Task: estimate the scalar-relativistic r2SCAN result for an isolated pair of neutral Ti and Au atoms (lowest electronic state found, the interaction energy over the bare nuclei's repulsion) (remark: not checked against measurements; r2SCAN's free Ti atom has a configuration that isn't the lowest in CCSD(T)).
Answer: screening function φ(1.6 Å) 0.000554, screening function φ(1.8 Å) 0.000127, screening function φ(2 Å) -0.000105 and screening function φ(2.2 Å) -0.000226